Computed values

crystal, symmetry, case, theory, DOS within ~0.4 eV of EF [states/eV per atom]
NaBaTa2O6, Cmmm, -, HISS, 0.153
HfNi4Au, F-43m, "palladium on the nickel site, site fraction 1/16", r2SCAN, 0.666
Mg3Ir2RhIn3, P-62m, "neutral indium-on-iridium antisite, supercell of 27 atoms", PBEsol, 0.450
VIr3, Pm-3m, "palladium on the iridium site, site fraction 1/24", PBEsol, 0.690